| Compound | Space group | Functional | Result | lab value |
|---|---|---|---|---|
| FeMo2O4 | C2/m | r²SCAN+U | D_calc 5.99 g/cm^3; decomposition energy (negative if stable) 83 meV per atom | - |
| GdPdAl2 | Cmcm | DFT-PBE | largest site-resolved magnetic moment 7.02 Bohr magnetons; volume magnetization μ0M 1.10 T; unsigned degree of spin polarisation at EF 34 %; energetic preference for ferromagnetism over the lowest-lying alternative ordering 15 meV per magnetic atom | - |
| Ca2NBr | R-3m | r²SCAN+rVV10 | D_calc 3.60 g/cm^3; decomposition energy (negative if stable) -136 meV per atom; E_coh 4.36 eV atom⁻¹ | - |
| Sr2LaInS4 | Cmmm | r²SCAN+rVV10 | net magnetization 0.00 μ_B/atom | - |
| Cr3MnB2 | Fdd2 | DFT-r2SCAN | D_calc 6.90 g/cm^3; decomposition energy (negative if stable) 64 meV per atom; E_coh 4.58 eV atom⁻¹; DOS at EF 0.64 per eV per atom | - |
| K2SnO3 | Cmc21 | r²SCAN+rVV10 | formation energy per atom -1.83 eV atom⁻¹ | - |
| VCoP2 | P-3m1 | DFT-r2SCAN | incompressibility 141 GPa | - |
| defect chalcopyrite ZnGa2Te4 | I-4 | DFT-HSE06 | calculated minimum vertical gap between the valence and conduction bands 1.99 eV | band gap = 1.35 eV (defect chalcopyrite, 298 K, structure uncertain) |
| Rb2SiSeS2 | C2/m | r²SCAN+rVV10 | net magnetization 0.00 μ_B/atom | - |
| Li3Hg | Pnma | DFT-r2SCAN | D_calc 4.62 g/cm^3; decomposition energy (negative if stable) 63 meV per atom; E_coh 1.52 eV atom⁻¹; DOS at EF 0.32 per eV per atom | - |
| LiSr2ReN4 | P21/m | DFT-HSE06 | calculated minimum vertical gap between the valence and conduction bands 2.86 eV | - |
| NaBeAs | P-6m2 | r²SCAN+rVV10 | D_calc 3.15 g/cm^3; decomposition energy (negative if stable) 25 meV per atom; E_coh 3.19 eV atom⁻¹ | NaBeAs (Ni2In type, P63/mmc): density = 3.16 g/cm³ (directly measured density) |